First-principles data

formula & symmetry & system & expt. & theory & remark & result \\
\hline
tetragonal LiCd$_{2}$GaTe$_{4}$ & I$\bar{4}$2m, No. 121 & - & - & N12 & doubtful & average ε$_{∞}$ 7.850; long-wavelength index of refraction (isotropic average) 2.802 \\
monoclinic KZrO$_{3}$ & C2/m, No. 12 & - & - & r2SCAN+D3(BJ) & - & average ε$_{∞}$ 3.650; long-wavelength index of refraction (isotropic average) 1.911 \\
orthorhombic ZnCd$_{3}$Te$_{4}$ & Pmm2, No. 25 & - & - & PBEsol & doubtful & average ε$_{∞}$ 9.096; κ$_{l}$,avg (300 K) 4.788 W/m-K; κ$_{l}$,avg (300 K, no isotope scattering) 4.862 W/m-K; long-wavelength index of refraction (isotropic average) 3.016 \\
trigonal Sr$_{3}$Ti$_{2}$SnO$_{9}$ & P$\bar{3}$m1, No. 164 & -3.6% uniaxial strain along [11-20] & - & r2SCAN & - & average ε$_{∞}$ 4.819; long-wavelength index of refraction (isotropic average) 2.195 \\
monoclinic Au$_{2}$AsPSe$_{8}$ & C2, No. 5 & - & - & r2SCAN+D3(BJ) & doubtful & average ε$_{∞}$ 11.33; long-wavelength index of refraction (isotropic average) 3.366 \\
KTlCu2Br2Cl2 & C2 & - & - & PBEsol & - & average ε$_{∞}$ 4.113; long-wavelength index of refraction (isotropic average) 2.028 \\
CsVCl6 & F-43m & - & - & PBEsol & doubtful & average ε$_{∞}$ 3.728; long-wavelength index of refraction (isotropic average) 1.931 \\
InAlSe3 & Cc & - & - & r2SCAN & - & average ε$_{∞}$ 6.162; long-wavelength index of refraction (isotropic average) 2.482 \\
orthorhombic Sr$_{2}$Ag$_{2}$AsPO$_{8}$ & Amm2, No. 38 & - & - & AM05 & - & average ε$_{∞}$ 3.553; long-wavelength index of refraction (isotropic average) 1.885 \\
monoclinic Ca$_{2}$Mg$_{2}$PAsI$_{2}$ & P2/m, No. 10 & - & - & r2SCAN & - & average ε$_{∞}$ 5.933; long-wavelength index of refraction (isotropic average) 2.436 \\
Zn4S2SeTe & Pm & - & - & PBEsol & doubtful & average ε$_{∞}$ 7.139; long-wavelength index of refraction (isotropic average) 2.672 \\
cubic magnesium selenide & F$\bar{4}$3m, No. 216 & on the lattice of MgPo & unstrained MgSe (rock salt, Fm-3m): refractive index 2.44 (at 589 nm); unstrained MgSe (rock-salt, Fm-3m): electronic permittivity 5.95 & PBEsol & - & average ε$_{∞}$ 5.130; long-wavelength index of refraction (isotropic average) 2.265; birefringence (n$_{e}$ − n$_{o}$) 0.000 \\
orthorhombic Al$_{2}$TaNbO$_{8}$ & Immm, No. 71 & - & - & r2SCAN & - & average ε$_{∞}$ 4.491; long-wavelength index of refraction (isotropic average) 2.119 \\
tetragonal Cs$_{2}$Sr$_{2}$SbAs & P4mm, No. 99 & - & - & PBEsol & doubtful & average ε$_{∞}$ 6.415; κ$_{l}$,avg (300 K) 0.645 W/m-K; 300 K lattice thermal conductivity (LTC) transverse to the c axis 0.748 W/m-K; lattice thermal conductivity κ$_{L}$ along c at room temperature 0.439 W/m-K; κ$_{l}$,avg (300 K, no isotope scattering) 0.646 W/m-K; long-wavelength index of refraction (isotropic average) 2.533 \\
tetragonal Mg$_{5}$S$_{4}$Te & I$\bar{4}$, No. 82 & - & - & PBEsol & - & average ε$_{∞}$ 4.554; long-wavelength index of refraction (isotropic average) 2.134; birefringence (n$_{e}$ − n$_{o}$) -0.006 \\
BeZn3S4 & P-43m & - & - & PBEsol & - & average ε$_{∞}$ 5.911; long-wavelength index of refraction (isotropic average) 2.431; birefringence (n$_{e}$ − n$_{o}$) 0.000 \\
Ca4Bi2O & I4/mmm & - & - & EV93 & doubtful & average ε$_{∞}$ 11.36; long-wavelength index of refraction (isotropic average) 3.370 \\
CaSnS3 & Pnma & - & - & PBEsol & doubtful & average ε$_{∞}$ 9.750; long-wavelength index of refraction (isotropic average) 3.123 \\
titanium(IV) oxide-II & Pbcn, No. 60 & -1.5% biaxial strain in the (001) plane & unstrained TiO2 (phase not stated): refractive index 2.71; unstrained TiO2 (rutile, P42/mnm): electronic permittivity 7.3 (square of refractive index) & BLYP+U & - & average ε$_{∞}$ 6.546; long-wavelength index of refraction (isotropic average) 2.558 \\
K3Ag3As2 & R-3m & - & - & PBEsol & doubtful & average ε$_{∞}$ 8.637; long-wavelength index of refraction (isotropic average) 2.939 \\
zinc-blende ZnSe & F-43m & at 2 GPa & ZnSe (F-43m) at ambient pressure: electronic permittivity 5.7; ZnSe (zincblende, F-43m) at ambient pressure: refractive index 2.66 (wavelength within 546-633 nm) & PBEsol & - & average ε$_{∞}$ 7.363; long-wavelength index of refraction (isotropic average) 2.713; birefringence (n$_{e}$ − n$_{o}$) 0.000 \\
Ca2SiGeO6 & Fm-3m & - & - & AM05 & - & average ε$_{∞}$ 4.040; long-wavelength index of refraction (isotropic average) 2.010; birefringence (n$_{e}$ − n$_{o}$) 0.000 \\
tetragonal NaCd$_{2}$InSe$_{4}$ & I$\bar{4}$2m, No. 121 & - & - & PBEsol & doubtful & average ε$_{∞}$ 6.631; long-wavelength index of refraction (isotropic average) 2.575 \\
Sr4Sb2O & I4mm & +2.4% biaxial strain in the (001) plane, other dimensions held & - & PBEsol & doubtful & average ε$_{∞}$ 8.575; long-wavelength index of refraction (isotropic average) 2.928 \\
Cd2ZnSe3 & Cc & - & - & PBEsol & doubtful & average ε$_{∞}$ 7.952; long-wavelength index of refraction (isotropic average) 2.820 \\
RbKAuAs & P21/m & - & - & PBEsol & doubtful & average ε$_{∞}$ 7.307; long-wavelength index of refraction (isotropic average) 2.703 \\
orthorhombic CsHO & Cmc2$_{1}$, No. 36 & +1.5% biaxial strain in the (001) plane & - & AK13 & - & average ε$_{∞}$ 2.486; long-wavelength index of refraction (isotropic average) 1.577 \\
rhombohedral BeHgMg$_{2}$Se$_{4}$ & R3m, No. 160 & on the lattice of BeHgMg2S4 & - & PBEsol & doubtful & average ε$_{∞}$ 6.500; long-wavelength index of refraction (isotropic average) 2.550 \\
monoclinic CsI$_{2}$ & C2/m, No. 12 & +6.75% shear strain between [010] and [100] & - & GAM & - & average ε$_{∞}$ 4.298; long-wavelength index of refraction (isotropic average) 2.073 \\
cubic Ca$_{4}$Sc$_{6}$O$_{13}$ & I$\bar{4}$3m, No. 217 & - & - & PBEsol & - & average ε$_{∞}$ 3.214; long-wavelength index of refraction (isotropic average) 1.793; birefringence (n$_{e}$ − n$_{o}$) 0.000 \\
orthorhombic Ba$_{2}$PdO$_{4}$ & Cmmm, No. 65 & - & - & r2SCAN & doubtful & average ε$_{∞}$ 4.840; long-wavelength index of refraction (isotropic average) 2.200 \\
orthorhombic Al$_{2}$SSe$_{2}$ & Imm2, No. 44 & - & - & r2SCAN & - & average ε$_{∞}$ 4.975; long-wavelength index of refraction (isotropic average) 2.230 \\